| Compound | System | Theory | Remark | Result |
|---|---|---|---|---|
| H-terminated Si(111) with one H per top-layer Si atom | reaction Si-H* + HfCl4 → Si-HfCl3* + HCl (ligand exchange on a hydrogen-ended surface), 1.15 nm² slab cell | transition-state theory on ωB97M-V//r2SCAN+rVV10 | not checked against measurements | lg(k/s⁻¹), adsorbed state → TS, at 300 °C -6.4; lg(k/s⁻¹), adsorbed state → TS, at 400 °C -3.5 |
| α-cristobalite SiO2(101) with 4.9 single silanols per nm² | reaction O-H* + Ru(EtCp)(dmpd) → O-Ru(EtCp)* + Hdmpd (first ligand exchange; dmpd = 2,4-dimethylpentadienyl), 1.63 nm² cell | transition-state theory on HSE06-D3(BJ)//r2SCAN+rVV10 | r2SCAN+rVV10 missed its lab check on barriers; the products lie above the transition state | lg(k/s⁻¹), adsorbed state → TS, at 100 °C -3.6; lg(k/s⁻¹), adsorbed state → TS, at 200 °C -0.1; lg(k/s⁻¹), adsorbed state → TS, at 300 °C 2.3; lg(k/s⁻¹), adsorbed state → TS, at 400 °C 3.9 |